Simulation summary

[DFT (LDA)] tetragonal CoNi2AuIn2 (P-4m2) (remark: not the ground state): magnetic moment per atom = 0.22 μ_B/atom
[DFT-PBEsol] monoclinic SrCu2NiF8 (P2/m) (remark: not the ground state): magnetic moment per atom = 0.33 μ_B/atom
[hybrid DFT (HSE06)] DyPdCu3Au (R3m): magnetic moment per atom = 0.91 μ_B/atom
[PBEsol+SOC] trigonal Pt7Ni2 (P-31m), AFM, alternating (0001) planes: magnetic moment per atom = 0.00 μ_B/atom
[DFT-PBEsol] tetragonal Ir5CoAl4 (P4/mmm), under an applied pressure of 10 GPa: magnetic moment per atom = 0.28 μ_B/atom
[WC] tetragonal Co2Ni3 (I4/mmm), with the lattice vectors of Rh2Ni3: magnetic moment per atom = 1.14 μ_B/atom
[OFR2] tetragonal CrPd2Ag (P4/mmm), under an applied pressure of 8 GPa: magnetic moment per atom = 0.86 μ_B/atom
[hybrid DFT (HSE06)] A-Gd2O3, ε_biax = +1% in the (10-10) plane: magnetic moment per atom = 2.80 μ_B/atom
[hybrid DFT (HSE06)] rocksalt NpS, ε_biax = +2.4% in the (001) plane (remark: doubtful: the cells may be in different spin or electronic states, so their differences needn't come from the stated change): magnetic moment per atom = 2.12 μ_B/atom
[HSE06+D3(BJ)] trigonal Zr2VS4Se2 (P3m1), under an applied pressure of 4 GPa: magnetic moment per atom = 0.11 μ_B/atom
[rMS-RPBEl] Sc2FeCo (P4/mmm) (remark: doubtful: the run may have ended in a false, metastable or unconverged electronic or spin state): magnetic moment per atom = 0.02 μ_B/atom
[DFT (r2SCAN)] tetragonal FeNiAg2 (P4mm), with the lattice vectors of FeNiCu2: magnetic moment per atom = 0.80 μ_B/atom